Cu(Ni) (site 2 of 5) in MnFe₅CoNi₅ [P4mm] (x_Cu = 5%) was studied in PBEsol, where its lattice parameter a equals 2.453 Å, its c-axis length equals 21.20 Å, its mean dopant–neighbour distance over the 12 closest atoms equals 2.488 Å and its ΔV_atom/V_atom equals 0.236 %.
Within r2SCAN, a neutral Y vacancy in YRuIrSi2 [I-4m2] (25-atom cell) is found to have an avg. 1NN radial relaxation around the defect (+ outward, − inward) of 0.001 Å and a largest displacement of a host atom of 0.036 Å.
Pt₃Cu₂(10-11) surface [R-3m] (9.4 Å thick) was studied in LDA, where its work function φ equals 5.5 eV.
Within r2SCAN+D3(BJ), B(C) (next to 3 Nb and 3 Zr) in ZrNb₃Al₂C₂ [P3m1] (1 out of 8) is found to have a density of states N(E) averaged over approximately E_F ± 0.4 eV of 0.337 states/eV per atom.
V(S)× (site 3 of 3) in NbW₂S₃Se₃ [P3m1] (cell size N_atoms = 36) was studied in HSE06 (remark: doubtful: the cells may differ in a second way, such as a distortion that only some of them made, so their differences needn't come from the stated change), where its density of states N(E) averaged over approximately E_F ± 0.4 eV equals 0.208 states/eV per atom.
Al(Fe) in Fe₂Si₃ [P-3m1] (1 out of 18) was studied in r2SCAN, where its substitutional energy equals 0.7 eV.
Within LDA, Cu₆AuSn [P-6m2] (remark: doubtful: it includes the strain energy of another functional's geometry) is found to have a ΔE_f of 0.0 eV atom⁻¹.
Au(Ru) (site 2 of 2) in six-layer hexagonal barium ruthenate (1 out of 6) was studied in r2SCAN+rVV10, where its substitutional energy equals 3.6 eV.
Sr₂MoW₃S₁₂ [C2] was studied in PET-OMAD-S (machine-learned potential), where its mean atomic volume equals 23 Å³/atom.
MnGa₃ [Fmmm] was studied in optB86b-vdW, where its density of states N(E) averaged over approximately E_F ± 0.4 eV equals 0.529 states/eV per atom, its spin polarization ratio near the Fermi energy equals 7.07 % and its maximum local spin moment equals 2.870 Bohr magnetons.
Ga₂PSb(010) surface [Cm] (10.2 Å thick) was studied in MS-B86bl (remark: doubtful: it includes the strain energy of another functional's geometry), where its surface formation energy equals 0.5 J/m^2.
Within MACE-MPA-0 (machine-learned potential), Al substituting for In (3-fold site) in In3Se4 [R-3m] (1 in 12) (remark: doubtful: it includes the strain energy of another functional's geometry) is found to have a substitutional energy of -0.4 eV.
As(Si) (site 3 of 3) in 5H-CaAlSi [P-6m2] (1 out of 20) was studied in HSE06 (remark: doubtful), where its substitutional energy equals -0.6 eV.
Within HSE06, trigonal lithium potassium sulfate is found to have a lattice parameter a of 5.156 Å and a c-axis length of 8.728 Å.
Within WC, the (110) surface of Ti2Ni3Si4 [Cmce] (7.0 Å film) is found to have a density of states N(E) averaged over approximately E_F ± 0.2 eV of 0.548 states/eV per atom.
Within r2SCAN, RuCo₄Al₅(101) surface [P4/mmm] (11.2 Å thick) (remark: doubtful) is found to have a work function φ of 4.1 eV.
Gd(Hf) in 1T-hafnium disulfide [P-3m1] (1 out of 9) was studied in HSE06+D3(BJ), where its substitutional energy equals 1.1 eV.
V(O)× (next to 2 Ga) in Ba₂GaNbO₆ [P4/mmm] (cell size N_atoms = 30) was studied in r2SCAN, where its avg. 1NN radial relaxation around the defect (+ outward, − inward) equals 0.149 Å and its largest displacement of a host atom equals 0.150 Å.
Within HSE06, Ag₄Zn(100) surface [C2/m] (9.5 Å thick) is found to have a computed E_g of 0.0 eV.
CsRb₃Br₄F₄ [Amm2] was studied in PET-MAD-S 1.6 (machine-learned potential), where its mean atomic volume equals 28 Å³/atom.
Nb₂WCrC₂(110) surface [P4mm] (6.7 Å thick) was studied in PBEsol, where its density of states N(E) averaged over approximately E_F ± 0.2 eV equals 0.640 states/eV per atom.
WTi₃Mo₂C₆(100) surface [C2/m] (13.7 Å thick) was studied in r2SCAN+SOC (remark: doubtful: it includes the strain energy of another functional's geometry), where its surface formation energy equals 3.1 J/m^2.
Within PBEsol, SbGaS₂Te [Cc] is found to have a lattice parameter a of 10.03 Å, a lattice constant b of 9.278 Å, a c-axis length of 7.192 Å, a density ρ of 4.642 g cm⁻³, an average nearest-neighbour interatomic distance of 2.371 Å and a β (conventional cell) of 125.0 degrees.
Ir(Co) (site 2 of 3) in Ru₂Co₃Ni₅ [P3m1] (x_Ir = 8.33%) was studied in PBEsol, where its density of states N(E) averaged over approximately E_F ± 0.4 eV equals 1.298 states/eV per atom, its spin polarization ratio near the Fermi energy equals -35.89 %, its M_tot per cell equals 28.02 Bohr magnetons and its maximum local spin moment equals 1.778 Bohr magnetons.
Cuᵢ× in Rb₂As₃ [Fmmm] (rubidium-rich, 30 atoms/cell) was studied in PBEsol, where its ΔE_f equals 1.1 eV.
Within PBEsol+DMFT, Fe₂Co₃Ge [P-3m1] is found to have a largest long-lived d-shell local moment in the paramagnetic state of 2.499 Bohr magnetons and a highest instantaneous on-site magnetic moment of the d electrons of 2.725 Bohr magnetons.
PdPtGe [P4/nmm] was studied in PBEsol, where its bulk modulus B equals 186 GPa.
V(O)× in Y₃NO₃ [R-3m] (28-atom supercell, referenced to the pure elements) was studied in MACE-MPA-0 (machine-learned potential), where its ΔE_f equals 6.6 eV.
Ca₄CuNi [Pmn2₁] was studied in HSE06 (remark: doubtful: it includes the strain energy of another functional's geometry), where its ΔE_f equals -0.1 eV atom⁻¹.
Within PBEsol, the (110) surface of Y5Au4Al [P4/mmm] (5.0 Å film) (remark: doubtful) is found to have a density of states N(E) averaged over approximately E_F ± 0.2 eV of 1.138 states/eV per atom.
Within r2SCAN+rVV10, BaLaTe₂(11-20) surface [R-3m] (4.6 Å thick) is found to have a density of states N(E) averaged over approximately E_F ± 0.2 eV of 0.947 states/eV per atom.
Within HSE06, Hg substituting for Ag in trigonal silver fulminate (AgNCO) [R-3] (1 in 6) is found to have a substitutional energy of 1.6 eV.